Simulation summary

substitutional Se at the W site in a freestanding 2H-WSe2 monolayer under a tensile biaxial strain of 2% by HSE06 (remark: such sites, shapes and spins missed their lab check) → net spin moment (charge +1) 1 μB, net spin moment (charge -1) 1 μB
CoAl (Pm-3m), one S atom captured by the Al monovacancy, S next to 8 Co and 6 Al by r2SCAN (remark: run without spin, though r2SCAN would give the crystal moments) → shortest S-Co distance 2.34 Å, shortest S-Al distance 2.90 Å, distance of S from the nearest ideal Al site (a vacated one) 0.00 Å
4H-SiC, H-P pair (H(i)–P(C)), 4H polytype, charge +1, spin 1/2, on the hexagonal site of C, about Cs symmetry, nucleus: P with 1 H at 1.72 Å and 4 Si at 2.15 to 2.18 Å, part of the defect, 1.72 Å from the atom with the most spin by DD-PBE0 on HSE06 geometries (remark: this charge is never the stable one) → net spin on the atom (in its Voronoi cell) 0.106 electrons
α-AlF3(01-12) at its fivefold-coordinated site, reaction Al* + 3 F* + Al(CH3)3(g) → Al vacancy + AlF2(CH3)(g) + AlF(CH3)2(g) at a top Al atom (originally bonded to 5 F), 1.92 nm² cell by ωB97M-V//r2SCAN+rVV10 (remark: r2SCAN+rVV10 missed its lab check on which materials etch) → overall reaction energy per atom removed 5.04 eV
BH2N(C(CH3)(NCH3))(CH3) adsorbed on Ru(10-11) by r2SCAN+rVV10//rev-vdW-DF2 (remark: the same calculation in rev-vdW-DF2 missed its lab check) → adsorption energy (negative if bound) -4.32 eV, formation energy (against BH3(g), NH3(g), CH4(g) and H2(g)) -0.54 eV
Ti3O (P-31c) by r2SCAN+rVV10//rev-vdW-DF2 (remark: not checked against measurements) → harmonic enthalpy of formation at 298 K (from solid Ti and O2 gas at 1 bar) -1.571 eV/atom
gaseous YCl3(OMe2)⁻, doublet, anion of: trichloro(dimethyl ether)yttrium by ωB97X-D3(BJ) → highest Hirshfeld spin population on one Cl atom 0.02, Hirshfeld spin population on the dimethyl ether ligand 0.12
lone copper adatom at a B step on Cu(111) whose edge has tantalum in every second site by transition-state theory on RPBE with r2SCAN+rVV10's prefactor (remark: the same calculation in r2SCAN+rVV10 missed its lab check on barriers; the adatom is metastable, as it's lower once it enters or rearranges the surface; the added element's arrangement is assumed) → rate per path of hopping along the step's foot (25 °C) 1600 s⁻¹, rate per path of hopping along the step's foot (100 °C) 110000 s⁻¹, rate per path of hopping along the step's foot (250 °C) 1.5e+07 s⁻¹, rate per path of hopping along the step's foot (400 °C) 2.3e+08 s⁻¹
Ta_Pt in free-standing monolayer 1T-PtSe2 by r2SCAN+rVV10 + SOC (remark: such values missed their lab check) → transition level above valence band (+1/0) 0.67 eV, transition level below conduction band (+1/0) 0.73 eV, transition level relative to the vacuum level (+1/0) -5.09 eV, transition level above valence band (0/-1) 1.51 eV, transition level below conduction band (0/-1) -0.11 eV, transition level relative to the vacuum level (0/-1) -4.24 eV
interfacial Ge dangling bond (Si₂Ge back-bonds) at SiO2 on unstrained Si0.75Ge0.25(001), 1.4 Å into the Si0.75Ge0.25 from interface 1 by TASK (remark: one site in one model; the same calculation in HSE06 failed its lab check on Si and SiC) → effective correlation energy U (charge 0) 0.80 eV
orthorhombic Pca2_1 ZrO2:Al (6.25% of cation sites) with compensating vacancies on 1.56% and additional uncompensated vacancies on 3.12% of the O sites, stress-free, one quasi-random Zr30Al2O61 cell by HSE06 (remark: not checked against measurements) → calculated band gap (counting any defect levels) 1.71 eV
InGaZnO4 in the amorphous state, Ga atom (with a share of the trapped electrons; neighbours O at 1.89, 1.90 and 1.91 Å; nearest metal Zn at 2.56 Å; 1.7 Å from the defect) at an O vacancy (charge 0; the missing O was bonded to 1 In, 1 Ga and 1 Zn; nearest metals Ga at 1.7 Å, Zn at 1.8 Å, In at 2.4 Å, Zn at 3.2 Å and In at 3.4 Å) by LAK on r2SCAN geometries (remark: such values missed their lab check; a learned potential made the glass; the sign means little, as η is near 1) → quadrupole coupling C_Q of ⁷¹Ga 17.8 MHz, field-gradient asymmetry η 0.94